* cubic Cr4 In1 Ni1 Se8 [F$\bar{4}$3m, #216], neutral In self-interstitial ($\mathrm{In_{i}}$), 28-atom cell: GGA-PBEsol (remark: doubtful) largest host-atom relaxation distance 1.915 Å
* Ba5 In2 Zn1, (010)-oriented film, about 7 Å thick (on the ordered crystal's own axes), with La for the outermost Ba: GGA-PBEsol D(E) averaged from about 0.2 eV below to about 0.2 eV above E$_{F}$ 1.403 states/eV per atom
* WZnAl2 [I-4m2], (100) surface, 9.2 Å film: PET-MAD-S 1.6 (machine-learned potential) γ$_{surf}$ 2.4 J/m2
* cubic Mo1 O2(110) surface [Fm$\bar{3}$m, #225], 8.7 Å film: r2SCAN+D3(BJ)-ATM ionisation energy 4.2 eV
* tetragonal Ba4 Br1 Sb1 Te2 [I4/mmm, #139], neutral Te-on-Sb antisite defect ($\mathrm{Te_{Sb}}$), 40-atom cell: HSE06 hybrid DFT theoretical widest band gap in the vicinity of the Fermi level 1.291 eV, theoretical energy separation between the highest filled and lowest empty states 0.000 eV
* monoclinic Ca3 Li4 N6 Si2 [C2/m, #12], neutral Li-on-Ca antisite defect ($\mathrm{Li_{Ca}}$) (8-fold site), 30-atom cell: MGGAC (remark: doubtful: the moment doesn't fit the electron count, so bands are partly filled on this k-mesh) total spin moment m$_{s}$ of the cell 0.690 μB, largest on-site spin moment 0.055 μB
* NaCrSi2O6 [C2/c], neutral Na vacancy, 40-atom cell: DD-r2SCANH theoretical widest band gap in the vicinity of the Fermi level 4.602 eV, total spin moment m$_{s}$ of the cell 11 μB, largest on-site spin moment 2.596 μB
* rhombohedral Cd1 Te6 Zn5 [R3, #146]: HSE06 hybrid DFT theoretical widest band gap in the vicinity of the Fermi level 2.012 eV, theoretical energy separation between the highest filled and lowest empty states 2.012 eV
* trigonal Hf1 Pt1 Te4 [P$\bar{3}$m1, #164]: r2SCAN+rVV10 a-axis lattice constant 3.989 Å, c lattice constant 12.36 Å
* Ca2PtGe2 [C2/m], Sb substituting for Ge (4-fold site), 1 in 12: GGA-PBEsol substitution energy -0.1 eV
* cubic Al1 Fe4 Hf1 [F$\bar{4}$3m, #216], neutral Hf-on-Al antisite defect ($\mathrm{Hf_{Al}}$), 24-atom cell, from the pure elements: SCAN+rVV10 (remark: doubtful: it includes the strain energy of another functional's geometry) formation enthalpy -0.1 eV
* monoclinic Cd5 S5 Se1 Zn1 [P2, #3]: r2SCAN meta-GGA ΔH$_{f}$ -0.8 eV atom⁻¹
* HfSc5Ru4Ni2 [I4/mmm]: GGA-PBEsol K$_{0}$ 152 GPa
* tetragonal Cu4 Ge1 P3 Sr2 [P$\bar{4}$m2, #115], substitutional Sb on the P site ($\mathrm{Sb_{P}}$) (4-fold site), 1 in 12: HSE06 hybrid DFT substitution energy 0.1 eV
* orthorhombic Mo1 Te8 Ti1 W2 [Pmm2, #25]: rev-vdW-DF2 D(E) averaged from about 0.4 eV below to about 0.4 eV above E$_{F}$ 0.454 states/eV per atom
* orthorhombic As1 Au1 K1 Rb1 [Ama2, #40]: HSE06 hybrid DFT (remark: doubtful) directional harmonic mean hole mass ⟨1/m$_{h}$*⟩⁻¹ 1.707 m_0